With WC, we obtain for the (010) facet of In3AsSb2 (Cmc21) (9.3 Å film) a calculated band gap of 0.00 eV.
With MS0, we obtain for the (110) facet of ordered Ga0.5Al0.5Sb (I-42d) (4.3 Å film) a calculated band gap of 1.42 eV.
With HSE12, we obtain for the (110) facet of Co2Pd3Ni4 (C2/m) (10.2 Å film) a calculated band gap of 0.00 eV.
With hybrid DFT (HSE06), we obtain for the (11-20) facet of SrPdSb (P63/mmc) (9.0 Å film) a calculated band gap of 0.00 eV.
With MS1, we obtain for the (110) surface of TaCuZn2 (P4/mmm) (7.9 Å film) a calculated band gap of 0.00 eV.
With DFT-LDA, we obtain for Pd2Au2Al (I4/mmm) a calculated band gap of 0.00 eV.
With optPBE-vdW, we obtain for In3Ga2Te3Se2 (I4/mmm) a calculated band gap of 0.00 eV.
Calculations on the (110) facet of Zr3FeN (Cmcm) (12.5 Å film) with hybrid DFT (HSE06) yield a calculated band gap of 0.00 eV.
Calculations on ordered HgSe0.2Te0.8 (I-4) with DFT (PBEsol) yield a calculated band gap of 0.00 eV.
With hybrid DFT (HSE06), we obtain for In2B2As3Sb (Cm) a calculated band gap of 0.00 eV.
With hybrid DFT (HSE06), we obtain for the (001) surface of V4AgS8 (I-4m2) (14.4 Å film) a calculated band gap of 0.00 eV.
Calculations on the (100) surface of IrPt (P4/nmm) (6.8 Å film) with DFT (PBEsol) yield a calculated band gap of 0.00 eV.